Simulation summary

We ran r2SCAN meta-GGA on Al3Pt5 (Pbam, no. 55) and found that its mean Bader charge on platinum atoms is -1.31 e and its mean Bader charge on aluminum atoms is 2.19 e. We ran r2SCAN+U on V2Tm2O7 pyrochlore and found that its mean atomic volume is 11.0 Å3/atom. We ran r2SCAN+rVV10 on brannerite-type magnesium metavanadate (C2/m, no. 12) and found that its bulk modulus K is 46 GPa. We ran r2SCAN+rVV10 on C15H11MnN12 (P-1, no. 2) and found that its VBM offset between the two spin channels is 0.96 eV and its conduction band edge splitting ΔEc between spin channels is 0.28 eV. We ran r2SCAN meta-GGA on Pt7IrRh4 (P-3m1, no. 164) and found that its PDOS(EF) of rhodium 4d orbitals per eV per atom of Rh is 1.92, its PDOS(EF) of iridium 5d orbitals per eV per atom of Ir is 1.19 and its PDOS(EF) of platinum 5d orbitals per eV per atom of Pt is 1.45. When Sc4AuSiC2 (P-6m2) is calculated with r2SCAN meta-GGA, the plasma frequency ωp is 3.34 eV, the RMS Fermi velocity is 3.99 ×10⁵ m/s, the ρ0 × λ is 22.2 ×10⁻¹⁶ Ω m², the lowest plasma frequency ωp is 1.09 eV, the maximum Drude plasma frequency is 4.02 eV and the best-axis ρλ is 15.9 ×10⁻¹⁶ Ω m². We ran r2SCAN meta-GGA on AgCoLa3 (Pnma, no. 62) and found that its plasma frequency ωp is 2.04 eV, its RMS Fermi velocity is 2.34 ×10⁵ m/s, its ρ0 × λ is 30.3 ×10⁻¹⁶ Ω m², its lowest plasma frequency ωp is 1.65 eV, its maximum Drude plasma frequency is 2.58 eV and its best-axis ρλ is 19.9 ×10⁻¹⁶ Ω m². We ran r2SCAN meta-GGA on AuSc3Si3 (Pnma, no. 62) and found that its formation enthalpy is -0.84 eV/atom. When RuMnPuSi2 (I-4m2, no. 119) is calculated with r2SCAN meta-GGA, the formation enthalpy is -0.70 eV/atom. We ran r2SCAN meta-GGA on Ba2MgTeO6 (Fm-3m) and found that its pressure derivative of the band gap is 58.6 meV/GPa, its calculated derivative of the band gap with respect to ln V is -7.38 eV, its calculated volume deformation potential of the minimum direct band gap is -7.38 eV and its bulk modulus B is 126 GPa. When YbK3At6 (C2, no. 5) is calculated with r2SCAN+rVV10, the 6p orbital population per At atom (occupied states) is 5.5 and the mean energy of the filled astatine 6p states measured from the Fermi level is -1.04 eV. When C14H10BrMnN2O3S (P-1, no. 2) is calculated with r2SCAN+rVV10, the mean atomic volume is 11.4 Å3/atom. When Sn2Te3 (Pnma) is calculated with HSE06 hybrid DFT, the calculated energy band gap is 0.00 eV. We ran r2SCAN+U+rVV10 on Co2SrCl6 (C2/c, no. 15) and found that its distance to the convex hull is 89 meV/atom and its volumetric mass density is 3.00 g/cm³. When indium dibromide (Pnna, no. 52) is calculated with HSE06 hybrid DFT, the calculated energy band gap is 2.80 eV. When La5CaTe8 (I-4, no. 82) is calculated with r2SCAN+rVV10, the bulk modulus K is 52 GPa.